According to DFT (r2SCAN), Ni substituting for Al at the (112)[1-10] symmetric tilt grain boundary in θ-CuAl2 (1.21 solute atoms per nm²) (remark: may include another fault beside the boundary; a lower structure may exist) has a closest Ni-Al approach of 2.32 Å, a closest Ni-Cu approach of 2.49 Å and an extra boundary-normal displacement of the grains compared with the clean boundary (positive = expansion) of 0.02 Å.